Simulation summary

Formula & Symmetry & System & Functional & Remark & Result \\
\hline
monoclinic HfO$_{2}$ & P2$_{1}$/c & point defect Mg$_{Hf}$, q = +1, 1 unpaired spin & r²SCAN & rough, as a distortion around the defect is nearly unstable & k$_{stretch}$(Mg–O) for the nearest O 3.7 eV/Å²; Mg–O stretching force constant for the 2nd nearest O atom 3.0 eV/Å²; Mg–O stretching force constant for the 3rd nearest O atom 6.0 eV/Å²; spring constant along the line from magnesium to the 4th closest oxygen atom 2.1 eV/Å²; spring constant along the line from magnesium to the 5th closest oxygen atom 0.4 eV/Å²; spring constant along the line from magnesium to the 6th closest oxygen atom -0.6 eV/Å² \\
rutile SnO2 & P42/mnm & Mg on Sn's site, charge -1, 1 unpaired electron & GGA-PBEsol & sensitive to a small gap between the defect's levels & radial force constant k$_{r}$ between Mg and each of its 2 nearest O neighbours 3.6 eV/Å²; spring constant for stretching between magnesium and the 3rd to 6th closest oxygen atoms 2.8 eV/Å² \\